Calculated properties

Compound & Space group & Theory & Remark & ΔE$_{mix}$ vs. Pm$\bar{3}$m Ti$_3$AlC and Pm$\bar{3}$m La$_3$AlC [meV per atom] \\
\hline
La$_3$Ti$_3$Al$_2$C$_2$ & Fmmm & OFR2 & doubtful: the cell and its end members may not have kept one structure & 253.2 \\